Simulation summary

Compound	Symmetry	Case	Functional	Result	expt.
Tl2BaO4	P2_1/m, monoclinic	-	r2SCANh	theoretical band gap 1.92 eV	-
ThRu4As10P2	Pmmm, orthorhombic	-	DFT-HSE06	theoretical band gap 0.32 eV	-
HfMo3O8	P6_3mc, hexagonal	compare: mixture	RPBE	volume calculated with the RPBE functional 12.60 Å³ per atom; E_form (GGA-RPBE) -2.057 eV per atom	-
BaCuO2(O2)	P-1, triclinic	-	Boltzmann equation in r2SCAN+U	off-diagonal share of the phonon thermal conductivity at 300 K in an r2SCAN+U BTE calculation 7.87 %; mean fractional linewidth ⟨Γ/ω⟩ at T = 300 K from the r2SCAN+U phonon Boltzmann equation 3.90 %	-
ZnBe4Se5	R3m, rhombohedral	-	DD-r2SCANH with spin-orbit coupling	DD-r2SCANH minimum direct gap minus fundamental gap 0.61 eV	-
Hg2Ni3TeO8	R-3m	-	r2SCAN+U	density ρ 7.90 g/cc; E_compound − E_competing phases 29 meV atom⁻¹	-
TlAgBi2SnSe2S3	R3m, rhombohedral	-	DFT-HSE06	theoretical smallest direct band-gap energy Eg,dir 0.54 eV	-
sulvanite-type Cu3VTe4	P-43m	temperature: 600, bands: hse06, carriers: electrons, doping: 19	AMSET without the carriers' screening of phonons (r2SCAN's bands fitted to HSE06's, with spin-orbit coupling)	S (AMSET, ne = 10¹⁹ cm⁻³, T = 600 K) -532 uV/K; (S²σ)_max (n-type, T = 600 K, AMSET) 50.2 μW/(cm K²); peak n-type thermoelectric power factor S²σ at 600 K along the most favorable axis, from AMSET 50.2 μW/(cm K²); ratio of the maximum n-type power factor along the best axis to the worst-axis power factor at the same carrier concentration (AMSET, 600 K) 1.0; maximum figure of merit zT under electron doping at 600 K using an assumed lattice thermal conductivity 1.49	-
Ba2SrC6F5	P3m1	-	DFT-r2SCAN	ΔHf -2.23 eV per atom	-
Pd8SiS	P-4, tetragonal	-	DFT-r2SCAN	shear modulus 35 GPa; E-modulus 98 GPa	-
HgSe	P-3m1	-	r2SCAN+D4	bulk modulus 35 GPa	HgSe (zincblende, F-43m): bulk modulus 50 GPa
HfTa8MoGa2(100) slab	Cccm, orthorhombic	-	DFT-r2SCAN	work function φ 3.85 eV	-
Cu3AgP8(100) slab	P1, triclinic	-	DFT-r2SCAN	γ_surf 0.45 J/m^2	-
W3Mn	Fm-3m, cubic	-	r2SCAN+rVV10	net magnetization 0.45 μB per atom	-
Bi2ZnTiO6	Pc	-	DFT-r2SCAN	density ρ 7.58 g/cc; E_compound − E_competing phases 30 meV atom⁻¹; atomization energy per atom 4.74 eV per atom	-
Ba2AgN	Cmcm, orthorhombic	-	DFT-PBEsol	ΔHf -0.39 eV per atom	-